Al_Ni at the coincidence interface of Pnma NiSi(010) and WC-type TaN(0001) terminated by Ta (most stable site, one solute atom per 1.42 nm², matched at 5:19 surface cells, rotated by 7.4°, TaN strained by 3.5% and -3%) was studied in r2SCAN (remark: an idealized interface, with no sites tried inside the TaN), where its distance between the aluminum solute and its closest nickel neighbor equals 2.35 Å, its distance between the aluminum solute and its closest silicon neighbor equals 2.55 Å, its distance between the aluminum solute and its closest tantalum neighbor equals 2.79 Å, its net atomic charge of the Al solute (Bader) equals 1.57 e and its site volume of the Al solute from Voronoi tessellation equals 14.4 Å3.